First-principles data

Compound  Symmetry  System  Theory  Remark  Result  lab value
TiCu3Zn4  P4/mmm, No. 123  -  GGA-PBEsol  without LO-TO splitting  top zone-centre optical mode 277 cm^-1  -
Ru4NiAu  P4/mmm, No. 123  -  MACE-MPA-0 (machine-learned potential)  without LO-TO splitting  top zone-centre optical mode 205 cm^-1  -
SnSi7  Amm2, No. 38  under uniaxial strain of +2.25% in the [001] direction  GGA-PBEsol  -  mean atomic volume 21.8 Å³ per atom  -
GaAl4N2P3  I-4m2, No. 119  -2.4% equibiaxial strain in (001)  r²SCAN  -  ε_⊥ (normal to the (001) plane) 2.814 %  -
SrCaS2  R-3m, No. 166  -  LDA (VWN)  -  direction-averaged hole mass m_h (harmonic mean) 0.487 m_e  -
HfAl5  Cmmm, No. 65  under uniaxial strain of -1% in the [001] direction  GGA-PBEsol  without LO-TO splitting  top zone-centre optical mode 328 cm^-1  -
Ga2AlSb2As  Imm2, No. 44  -  HSE06  -  calculated energy gap 1.36 eV  -
Ti4WRu3  P4/mmm  -  GGA-PBEsol  -  density of states N(E) averaged over approximately E_F ± 0.2 eV 0.542 states/eV per atom; arithmetic mean of the Voigt and Reuss shear moduli 102.6 GPa; isotropic Young's modulus in the Voigt–Reuss–Hill (VRH) scheme 267.3 GPa; elastic tensor component C11 391.4 GPa; elastic tensor component C12 152.2 GPa; elastic tensor component C13 140.0 GPa  -
BaMgAuAg  R3m, No. 160  -  GGA-PBEsol  without LO-TO splitting  top zone-centre optical mode 250 cm^-1  -
WAg2Cu  P4/mmm, No. 123  -  PET-OMat-S (machine-learned potential)  -  arithmetic mean of the Voigt and Reuss shear moduli 39.01 GPa; isotropic Young's modulus in the Voigt–Reuss–Hill (VRH) scheme 107.3 GPa; elastic tensor component C11 262.2 GPa; elastic tensor component C12 77.01 GPa; elastic tensor component C13 114.5 GPa; elastic tensor component C33 166.1 GPa  -
Ti2Ru3RhAl2  P4/mmm  -  r²SCAN  -  electrical resistivity at 300 K 8.9 μΩ cm  -
CoPd7  Fm-3m, No. 225  -  PBEsol+SOC  doubtful  net spin moment 0.56 Bohr magnetons per atom  -
FeCo2PdN  P4/mmm  +3.38% shear strain between [110] and [001]  LDA+SOC  -  density of states N(E) averaged over approximately E_F ± 0.2 eV 1.102 states/eV per atom; maximum local spin moment 2.572 μ_B; maximum absolute local orbital moment 0.064 μ_B  -
ScAlN2  P4/mmm, No. 123  under an applied pressure of 2 GPa  r²SCAN  -  (V − V_0)/V_0 -0.843 %  -
Sc2PtCuAl4  Amm2, No. 38  -  PET-MAD-S 1.6 (machine-learned potential)  -  lowest zone-center optical phonon frequency (negative if imaginary) 119.1 cm^-1  -
Ca2AlSi  Amm2, No. 38  -  GGA-PBEsol  -  density of states N(E) averaged over approximately E_F ± 0.2 eV 0.372 states/eV per atom; ⟨v_F⟩ 3.879 10⁵ m/s; arithmetic mean of the Voigt and Reuss shear moduli 33.63 GPa; isotropic Young's modulus in the Voigt–Reuss–Hill (VRH) scheme 81.35 GPa; direction-averaged Drude plasma frequency 2.565 eV; orientation-averaged ρλ product 32.54 10⁻¹⁶ Ω m²  -
PdPt2Al3  P4/mmm, No. 123  lattice parameters set to PdNi2Al3 values  r²SCAN  -  mean nearest-neighbour distance 2.533 Å; average Pt-site bond length (8 nearest neighbors) 2.544 Å  -
BaInGe  P3m1, No. 156  -  GGA-PBEsol  -  ab-plane ρ × λ 23.89 10⁻¹⁶ Ω m²; ρλ product along [001] 23.39 10⁻¹⁶ Ω m²  -
Rb5AuO2Te  P4/mmm  -  r²SCAN  -  crystallographic density D_x 4.248 g/cc; mean nearest-neighbour distance 2.662 Å; a-axis lattice constant 5.674 Å; unit-cell edge length c 9.517 Å; average Rb-site bond length (2 nearest neighbors) 2.827 Å  -
InAlO3  C2/m  -  HSE06+D3(BJ)  -  B_0 154 GPa  -
GaMoO4F  P4/nmm  at 12 GPa  evGW@r²SCAN  -  calculated energy gap 6.44 eV  -
Mg2Sn4S5Se  Pmm2, No. 25  -  BEEF-vdW  -  mean atomic volume 24.0 Å³ per atom  -
V4MoW3  Fmmm  -  r²SCAN  -  heat of formation -0.08 eV atom⁻¹  -
alpha-tin monosulfide  Pnma, No. 62  under an applied pressure of 4 GPa  r²SCAN+rVV10  -  calculated smallest direct gap 0.874 eV  SnS (orthorhombic, Pnma) at ambient pressure: smallest direct gap = 1.3 eV (approximate)